[MN15-L] Ba2AgAu4Sb3 (P-4m2): density of states within about 0.2 eV of the Fermi level = 0.278 states/eV per atom
[optPBE-vdW] SrAuSi (P-6m2, No. 187): density of states within about 0.2 eV of the Fermi level = 0.549 states/eV per atom, mean Fermi velocity = 5.388 10⁵ m/s, shear modulus (Hill average) = 28.23 GPa, Young's modulus (Hill average) = 73.28 GPa, elastic constant C11 = 118.1 GPa, elastic constant C12 = 54.04 GPa
[WC+SOC] ZrTi2Ru (P4/mmm, No. 123): density of states within about 0.2 eV of the Fermi level = 1.034 states/eV per atom, mean Fermi velocity = 3.070 10⁵ m/s
[vdW-DF3-opt2] NbWSi (Fmmm, No. 69): density of states within about 0.2 eV of the Fermi level = 0.793 states/eV per atom
[GGA-PBEsol] Ti6In2P (P-62m, No. 189): density of states within about 0.2 eV of the Fermi level = 0.832 states/eV per atom, shear modulus (Hill average) = 54.76 GPa, Young's modulus (Hill average) = 142.4 GPa, elastic constant C11 = 189.8 GPa, elastic constant C12 = 75.77 GPa, elastic constant C13 = 97.83 GPa
[TPSS] Ca2AuPd (Fm-3m, No. 225): density of states within about 0.2 eV of the Fermi level = 0.447 states/eV per atom
[LDA] Hf2GaN (R3m, No. 160), 5 GPa: density of states within about 0.2 eV of the Fermi level = 0.344 states/eV per atom, mean Fermi velocity = 5.058 10⁵ m/s
[r2SCAN+rVV10] TiRu2Ni (P4/mmm): density of states within about 0.2 eV of the Fermi level = 0.916 states/eV per atom, mean Fermi velocity = 4.177 10⁵ m/s
[r2SCAN+rVV10] Cu3Au-type Ni3In, under uniaxial strain of -1% in the [110] direction: density of states within about 0.2 eV of the Fermi level = 0.684 states/eV per atom, mean Fermi velocity = 2.986 10⁵ m/s, spin polarisation near the Fermi level = -64.17 %, largest spin moment on one atom = 0.355 μB, energy relative to the unstrained cell = 0.853 meV/atom, uniaxial stress, positive in tension = -2.257 GPa
[HSE] PtPdNi4 (F-43m, No. 216), using the MnPdNi4 cell parameters: density of states within about 0.2 eV of the Fermi level = 0.409 states/eV per atom, spin polarisation near the Fermi level = -53.68 %, largest spin moment on one atom = 0.893 μB
[rev-vdW-DF2] Hf4CoPd (P4/mmm): density of states within about 0.2 eV of the Fermi level = 0.846 states/eV per atom, spin polarisation near the Fermi level = -9.58 %, largest spin moment on one atom = 0.478 μB
[WC] SrCo2GeP (I4mm, No. 107): density of states within about 0.2 eV of the Fermi level = 0.555 states/eV per atom